Simulation summary

Formula, Space group, System, measured, Method, Remark, Result
SnZn2AuLa, I4mm, -, -, r2SCAN+SOC, -, DOS within ~0.2 eV of E_F 0.387 states/eV per atom
W2CSi, Pmn2_1, -, -, optB88-vdW, -, DOS within ~0.2 eV of E_F 0.484 states/eV per atom
Zr4N2SbS, P-6m2, -, -, r2SCAN-L, -, DOS within ~0.2 eV of E_F 0.352 states/eV per atom
Hf2AlSi2, Immm, -, -, SG4, -, "DOS within ~0.2 eV of E_F 0.403 states/eV per atom; polycrystalline shear modulus in the Voigt-Reuss-Hill approximation 88.34 GPa; modulus of elasticity (Hill average) 221.5 GPa; ν_VRH 0.254; longitudinal wave speed c_L in a polycrystal 5.482 km s⁻¹; speed of sound (shear waves, polycrystal) 3.149 km s⁻¹"
Ta4C3Si, Pmm2, -, -, TPSS, -, DOS within ~0.2 eV of E_F 0.307 states/eV per atom
Ga2Ag2S3Se, R3m, in the In2Ga2S3Se lattice, -, r2SCAN+D3(BJ), -, DOS within ~0.2 eV of E_F 0.383 states/eV per atom
Sr2Ag3Al, Cm, -, -, r2SCAN+SOC, -, DOS within ~0.2 eV of E_F 0.580 states/eV per atom
SnGaSb, P-3m1, +3% axial strain in the [1-100] direction, -, r2SCAN, -, DOS within ~0.2 eV of E_F 0.022 states/eV per atom; strain energy per atom 6.032 meV atom⁻¹; uniaxial stress σ (positive in tension) 2.032 GPa
AlSr2O4, I4/mmm, -, -, r2SCAN, "doubtful: the average over energy may be far from the value at the Fermi level itself, and can even change the other way", DOS within ~0.2 eV of E_F 1.024 states/eV per atom
CuAuCaSr, Amm2, -, -, v2-sregTM, -, DOS within ~0.2 eV of E_F 0.569 states/eV per atom; ⟨v_F⟩ 4.830 10⁵ m/s
Al4Ni3Ru, Im-3m, -, -, rMS-RPBEl, -, DOS within ~0.2 eV of E_F 0.470 states/eV per atom
PdSe2F, C2221, -, -, HSE06, -, DOS within ~0.2 eV of E_F 0.334 states/eV per atom
CoScSi, P4/nmm, in the LuCoSi lattice, -, HISS, -, DOS within ~0.2 eV of E_F 0.225 states/eV per atom
silver aluminum ditelluride (AgAlTe2), Pmn2_1, biaxially strained by -1.6% in the (100) plane, -, LDA, -, "DOS within ~0.2 eV of E_F 0.055 states/eV per atom; strain energy per atom 3.454 meV atom⁻¹; average in-plane normal stress (+ tensile, − compressive) -1.126 GPa"
Nb4Ta3, I4/mmm, -, -, MS-B86bl, -, DOS within ~0.2 eV of E_F 1.466 states/eV per atom
D019 Mn3Ge, -, "-2.25% [0001] uniaxial strain, lateral dimensions fixed", "unstrained Mn3Ge (D0_19, P63/mmc): ordered moment 2.4 μB (for Mn, 77 K, composition Mn3.4Ge)", PBEsol, -, DOS within ~0.2 eV of E_F 1.265 states/eV per atom; DOS spin polarization near E_F 54.34 %; highest spin moment of any atom 1.409 Bohr magnetons; strain energy per atom 7.766 meV atom⁻¹; uniaxial stress σ (positive in tension) -9.856 GPa
Hf3Sn, P63/mmc, -, -, WC, -, DOS within ~0.2 eV of E_F 0.762 states/eV per atom
Ra2HgSeO6, Fm-3m, -, -, AM05+U, -, DOS within ~0.2 eV of E_F 0.670 states/eV per atom
PbSiC, P-3m1, -, -, AM05, -, DOS within ~0.2 eV of E_F 0.340 states/eV per atom
Y2Si3Al3, Pmmm, -, -, LDA, -, DOS within ~0.2 eV of E_F 0.400 states/eV per atom
Ru4Sr2Si2AsP, Amm2, -2% axial strain in the [010] direction, -, optB88-vdW, -, DOS within ~0.2 eV of E_F 0.457 states/eV per atom
TiRuPtAl, F-43m, -, -, LDA, -, DOS within ~0.2 eV of E_F 0.938 states/eV per atom; ⟨v_F⟩ 2.539 10⁵ m/s
W3Ru2C2N3, P-6m2, in the Nb2W3C2N3 lattice, -, SCAN, -, DOS within ~0.2 eV of E_F 0.779 states/eV per atom
full-Heusler MnCo2Sb, -, -, -, r2SCAN+SOC, -, DOS within ~0.2 eV of E_F 0.193 states/eV per atom; highest spin moment of any atom 3.638 Bohr magnetons; largest magnitude of the atomic orbital moment μ_L 0.038 Bohr magnetons